Computed values

At the PBEsol+DMFT level, neutral V_O (next to 2 Nb and 1 Ti) in HfNb2TiO8 in #5 (supercell of 36 atoms) shows a largest paramagnetic-state d-shell local moment at long times of 0.934 Bohr magnetons and an instantaneous d-shell moment (maximum over sites) of 1.506 Bohr magnetons.
At the PBEsol+DMFT level, HfNbTi2O8 in #65 shows a largest paramagnetic-state d-shell local moment at long times of 0.655 Bohr magnetons, an instantaneous d-shell moment (maximum over sites) of 1.495 Bohr magnetons and a quasiparticle mass renormalisation of 2.123.
According to PBEsol+DMFT, Ta_V in 1T-vanadium(IV) selenide (sublattice concentration 1/9) has a largest paramagnetic-state d-shell local moment at long times of 0.820 Bohr magnetons and an instantaneous d-shell moment (maximum over sites) of 1.993 Bohr magnetons.
At the PBEsol+DMFT level, CoTeI in #11 shows a largest paramagnetic-state d-shell local moment at long times of 0.011 Bohr magnetons and an instantaneous d-shell moment (maximum over sites) of 1.349 Bohr magnetons.